First-principles data

HSE06 run on (O2)_i in a-InZnO (In:Zn = 1:5), n-type limit with EF at the CBM, vs. O2 gas (remark: a learned potential made the glass; not checked against measurements, and a related check on crystals missed; without dispersion; the sites that gave a value needn't be typical) finished: SD of E_f over sites next to voids (q = 0) = 0.39 eV
scalar-relativistic r²SCAN run on Rb–Sn pair (neutral atoms, isolated), lowest state found, classical two-body scattering using the repulsive portion of V(R), COM collision energy (remark: not checked against measurements) finished: transport cross-section σtr at E = 100 eV = 5.36 Å², transport cross-section σtr at E = 300 eV = 3.27 Å², transport cross-section σtr at E = 1000 eV = 1.81 Å², transport cross-section σtr at E = 3000 eV = 0.949 Å²
ωB97M-V//ωB97X-D3(BJ) run on gas-phase dissociation AsH2Ph⁺ → AsH2 + Ph⁺ (remark: not checked against measurements) finished: E_diss at 0 K = 2.72 eV
scalar-relativistic MP2 run on Al–Ta pair (neutral atoms, isolated), unrestricted formalism, lowest electronic state obtained (remark: unlike r2SCAN's) finished: net unpaired electron count at an internuclear distance of 1.6 Å = 0.00, net unpaired electron count at an internuclear distance of 1.8 Å = 0.00
r²SCAN + Boltzmann transport with a constant mean free path run on cubic InCa (Pm-3m), after r2SCAN structural relaxation (remark: this method missed its lab check; the lattice has imaginary phonons at 295 K in one or more functionals; the mean Hall coefficient's sign depends on the scattering that is assumed) finished: initial slope dρ_H/dB of the ordinary Hall resistivity at 295 K (negative if electron-like) = 0.798 ×10⁻¹⁰ m³/C
r2SCAN run on an O vacancy with added H near the interface of amorphous HfO2 on amorphous InGaZnO4, 1.0 Å into the amorphous InGaZnO4 from interface 1 (remark: one site in one model; one charge is only metastable; the passivant doesn't stay bonded at the defect; includes a wider rearrangement of the stack; its depth differs with its charge; the same calculation in HSE06 missed its lab check) finished: Fermi level above the amorphous InGaZnO4 VBM at which charge states +1 and 0 have equal formation energy = 3.55 eV, Fermi level above the amorphous InGaZnO4 VBM at which charge states +1 and -1 have equal formation energy = 2.87 eV
rev-vdW-DF2 run on bilayer of α-In2Se3-type Ga2Se3 (fourfold side up) on α-In2Se3-type Ga2Se3 (fourfold side down) sliding from AbBcA BaCcB to AbBcA CbAaC stacking, site letters run upward through the stack, cations lowercase and anions uppercase (remark: not checked against measurements) finished: lattice parameter fixed to that of the isolated monolayer = 3.808 Å, electrostatic potential step change (top − bottom, in vacuum) = -108.5 mV, 2D switchable OOP polarization (half the absolute change in dipole moment per area) = 0.480 pC/m, 2D stiffness coefficient C11 of a single layer = 83.9 N/m, 2D stiffness coefficient C12 of a single layer = 37.5 N/m
r²SCAN ΔSCF run on 4H-carborundum, P_Si-B_Si associate, 4H polytype, charge 0, on the Si site with 4 C at 1.89 to 1.90 Å and the Si site with 4 C at 1.88 to 1.89 Å, atom: P with 4 C at 1.82 to 1.84 Å, part of the defect (remark: such values missed their lab check, which had only other elements) finished: P 2p binding energy minus that of phosphorus substituting for silicon in charge state +1 = -0.53 eV, P 2p initial-state CLS vs. P_Si (q = +1) = -0.52 eV, core-hole screening contribution to the P 2p binding-energy shift with respect to substitutional P_Si with charge +1 = -0.01 eV
RPBE on rescaled rev-vdW-DF2 geometries run on Si-terminated IrSi(011) surface with one Si atom at 4.5 Å depth replaced by Br, c > a > b cell setting (remark: the same calculation in rev-vdW-DF2 missed its lab check on pure metals; a whole plane shifted sideways, so it may depend on the slab's size) finished: substitution energy of Br for Si (Br referenced to gas-phase HBr minus ½ H2, Si to solid Si) = 4.44 eV
transition-state theory on HSE06-D3(BJ)//r²SCAN+rVV10 run on clean monoclinic WO3(001) surface, etch step HCl(g) → Cl (on 1 W) + H (on 1 O) (HCl splitting its H-Cl bond, starting over W and O), in-plane supercell area: 1.08 nm2 (remark: not checked against measurements) finished: base-10 logarithm of the forward rate per unoccupied site in s⁻¹, from the gas at 1 Torr, 600 °C = 4.2, lg(k/s⁻¹) at 25 °C, reactant already adsorbed = 9.8, lg(k/s⁻¹) at 250 °C, reactant already adsorbed = 10.8, lg(k/s⁻¹) at 600 °C, reactant already adsorbed = 11.4
r²SCAN+rVV10 run on CO adsorbed on bare wurtzite ZnO(10-10), coverage 0.75 per nm², intact finished: deformation energy of the substrate = 0.18 eV, adsorbate deformation energy = 0.00 eV, interaction term of the adsorption energy, with adsorbate and surface in their deformed geometries = -0.85 eV, nonlocal vdW term of the adsorption energy = -0.12 eV, ZPE change on adsorption = 0.05 eV, maximum adsorbate vibrational wavenumber (harmonic approximation) = 2207 cm-1
r²SCAN-D4//ωB97X-D3(BJ) run on gas-phase dissociation SiMe3(NHtBu) → SiMe2(NHtBu) + CH3 (remark: not checked against measurements) finished: BDE(0 K) = 3.54 eV
B3LYP-D4/C-PCM with no outer waters run on aqueous [VCl(H2O)5]⁺ ion, S = 3/2 state in an octahedral environment finished: d(O–H) of the most positively charged hydrogen = 0.971 Å, zero-point energy (ZPE) = 322.6 kJ/mol, vanadium coordination number (CN) = 6
harmonic transition-state theory on optB88-vdW//rev-vdW-DF2 run on surface reaction CH3C(O)CC(CH3)O_ads → CH3C(C)O_ads + CH3CO_ads over Ir(111) (remark: the same calculation in rev-vdW-DF2 missed its lab check on barriers) finished: log10(k1/s⁻¹), forward step, T = 200 °C = 4.0, log10(k1/s⁻¹), forward step, T = 300 °C = 5.4, log10(k1/s⁻¹), forward step, T = 400 °C = 6.4, log10 of the reverse rate constant in s⁻¹ at 300 °C, per site at unit coverages = 1.7
optB88-vdW//rev-vdW-DF2 run on HCO(a) → CH(a) + O(a) on the Si-terminated (111) face of NiSi2 (remark: the same calculation in rev-vdW-DF2 missed its lab check) finished: intrinsic activation energy of the surface step, from the adsorbed reactant = 1.21 eV
B2GP-PLYP-D3(BJ)//ωB97X-D3(BJ) run on the gas-phase dissociation SO2H2 → HSO2 + H (remark: not checked against measurements) finished: BDE(0 K) = 2.87 eV
ωB97M-V//ωB97X-D3(BJ) run on gas-phase dissociation Rh(hfac)(C2H4)2⁻ → Rh(C2H4)2⁻ + hfac, hfac: hexafluoroacetylacetonato (remark: not checked against measurements) finished: E_diss at 0 K = 4.62 eV
HSE06 ΔSCF on r²SCAN+rVV10 geometries run on clean AlN(10-10), surface Al atom (bonded to 3 N, and to N of the adsorbate; 0.1 Å below the adsorbate-free surface's top heavy atom) beside reacted SiMe3(NMe2) (split into C4H12NSi (on Al and N) and CH3 (on Al)), adsorption density 1.08 nm⁻² (remark: its lab check passed, but had no case like this; its calibration, in a metal, may not carry over; other products may be lower) finished: Al 2p3/2 BE (vs. E_vac of the adsorbate-free surface, one-point calibration to experiment) = 77.53 eV
ωB97X-D3(BJ) run on gaseous ZrCpCl3⁺, doublet, cation of: trichloro(cyclopentadienyl)zirconium finished: minimum Hirshfeld atomic spin population ρs(Cl) = 0.02, max. Hirshfeld spin on any one Cl atom = 0.10
LAK on r²SCAN geometries run on amorphous phase of In-Ga-Zn-O with 4:1:1 cation stoichiometry, O atom (bonded to 1 In, 2 Ga and 1 Zn; 2.83 Å from the defect) at an O vacancy (charge 0; the missing O was bonded to 1 In, 1 Ga and 2 Zn; nearest metals Ga at 1.6 Å, In at 1.7 Å, Zn at 2.4 Å, Zn at 2.5 Å and Zn at 3.5 Å) (remark: such values missed their lab check; a learned potential made the glass) finished: ¹⁷O NMR quadrupolar coupling parameter C_Q = 2.88 MHz
HSE06 run on an O vacancy near the interface of amorphous HfO2 on amorphous InGaZn4O7, 0.6 Å into the amorphous InGaZn4O7 from interface 1 (remark: one site in one model; one charge is only metastable; the glass itself may hold the carrier; this method missed its lab check) finished: Fermi level above the amorphous InGaZn4O7 VBM at which charge states +1 and 0 have equal formation energy = 2.52 eV
r2SCAN run on amorphous phase of In-Ga-Zn-O with 1:1:4 cation stoichiometry, O atom (bonded to 1 In and 3 Zn; 3.70 Å from the defect) at interstitial H (charge +1; as a hydroxyl; nearest metals Zn at 2.5 Å, Zn at 2.5 Å, Zn at 2.6 Å, Zn at 2.7 Å and Ga at 3.2 Å) (remark: such values missed their lab check; a learned potential made the glass) finished: ¹⁷O NMR quadrupolar coupling parameter C_Q = 1.57 MHz, quadrupolar asymmetry = 0.19
a collision-limit estimate on CCSD(T)//PBE0-D3(BJ) with Lindemann falloff run on gas-phase reaction CH3Cl → CH3 + Cl (remark: not checked against measurements) finished: lg(k_upper / s⁻¹) at 300 °C, 100 Pa of N2 = -18.2
transition-state theory on rev-vdW-DF2//r²SCAN+rVV10 run on amorphous Si3N4 with 4.3 NH2 and 4.3 NH per nm², dicarbonyl(cyclopentadienyl)cobalt adsorbed, 1.16 nm² cell (remark: not checked against measurements; one patch of a glass that a learned potential made; the slab has a lower form) finished: Ea(molecular desorption, 250 °C) in the Arrhenius rate law = 0.53 eV, decadic logarithm of the molecular desorption rate constant in s⁻¹ at 150 °C = 10.7, decadic logarithm of the molecular desorption rate constant in s⁻¹ at 250 °C = 11.9, decadic logarithm of the molecular desorption rate constant in s⁻¹ at 350 °C = 12.7
ωB97M-V//ωB97X-D3(BJ) run on gaseous Hf(NHMe)(OMe)3, name: trimethoxo(methylamido)hafnium finished: cation energy change on optimisation from the neutral molecule's geometry = -0.61 eV
transition-state theory on rev-vdW-DF2//r²SCAN+rVV10 run on a-HfO2 (6.7 OH/nm²), reaction [C2H2N3]* + Hf(NMe2)4 → NMe2* + [C2H2N3]Hf(NMe2)3* (Hf(NMe2)4 = tetrakis(dimethylamido)hafnium) at a full inhibitor layer of 1,2,4-triazole (bound by triazole + OH* → C2H2N3* + H2O; 4.2 per nm²), less one molecule per cell,, 1.19 nm² supercell, gas pressure 10 Pa (remark: not checked against measurements; from a constrained structure, not a true saddle; one patch of a glass that a learned potential made; the product can fall back, so it assumes a further step that takes 1 s; with estimated vibrations) finished: base-10 logarithm of the per-site net rate in s⁻¹ at 150 °C, assuming no competing reactions = -13.1, base-10 logarithm of the per-site net rate in s⁻¹ at 250 °C, assuming no competing reactions = -14.4, base-10 logarithm of the per-site net rate in s⁻¹ at 350 °C, assuming no competing reactions = -15.5
HSE06 run on zinc-blende boron monoarsenide, Be_B (remark: may be too deep; not checked against measurements) finished: (0/-1) level relative to the valence band maximum = 0.24 eV, (0/-1) level's depth below the conduction band minimum = 1.59 eV
ωB97M-V//ωB97X-D3(BJ) run on the gas-phase protolysis RhCl(PF3)2 + HI → RhI(PF3)2 + HCl (remark: this method missed its lab check on transition metals' reaction enthalpies) finished: reaction enthalpy ΔHr (298 K) = -32.2 kJ/mol, ΔGr at 1 bar and 100 °C = -29.4 kJ/mol, ΔGr at 1 bar and 200 °C = -28.5 kJ/mol, ΔGr at 1 bar and 300 °C = -27.7 kJ/mol, ΔGr at 1 bar and 400 °C = -26.8 kJ/mol
r2SCAN run on hexagonal tantalum disilicide (P6222), Ta–Si vacancy pair (remark: not checked against measurements) finished: association energy for Si vacancy and Ta vacancy (positive = bound) = 0.07 eV
RPBE ΔSCF on r²SCAN+rVV10 geometries run on θ-TaN(0001), with a full layer of NH in the places of the next N, Cl atom (in Cl3Hf; bonded to Hf; accepting an H bond from N; one of 3 alike) of the adsorbed product of the step N-H* + HfCl4 → N-HfCl3* + HCl, coverage 1.12 per nm² (remark: its lab check passed, but had no case like this; an idealized termination; the slab is probably too thin, so it may be 0.4 eV off; the product may have lower forms) finished: Cl 2p3/2 XPS peak position on a Fermi-referenced binding-energy scale calibrated with one measured line = 198.07 eV
ωB97M-V//ωB97X-D3(BJ) run on dissociation of MoCl(CO)4 into Mo(CO)4 and Cl in the gas phase (remark: not checked against measurements) finished: BDE(0 K) = 3.27 eV
LDA run on CaTiO3 perovskite, (001) film at +2% biaxial strain, space group Pmn21, pseudocubic axes a ≤ b (remark: not checked against measurements; the cell is polar, so this may be a frozen ferroelectric's response) finished: ionic dipole moment per unit volume from formal charges = 15.6 μC cm⁻²